Computed values

Formula  Space group  Theory  Result
CsNa2P  R-3m  PBEsol  elastic constant C33 17.58 GPa; elastic constant C44 5.47 GPa; Hill-averaged Poisson ratio 0.213; aggregate compressional wave velocity V_P 3.163 km s⁻¹; polycrystalline shear wave velocity 1.909 km s⁻¹; Θ_D (elastic) 198.9 K
Ru2Ga3  I4/mmm  HSE06  density of states within about 0.2 eV of the Fermi energy 0.259 states/eV per atom